diamond (carbon), interstitial nitrogen, charge -1 by DFT (r2SCAN) -> on-site force constant of N along the softest direction 12.2 eV/Å², on-site force constant of N along the intermediate principal axis 73.5 eV/Å², largest eigenvalue of the on-site force-constant matrix of N 101 eV/Å²
*Ni(CH3)Cl + *H → *NiCl + *CH4 on the mixed Al/Ni-terminated NiAl(110) surface by RPBE//rev-vdW-DF2 (remark: the saddle is only one stage's, and another may be higher; DFT didn't follow the whole path) -> reaction barrier referenced to the separately adsorbed reactants 0.32 eV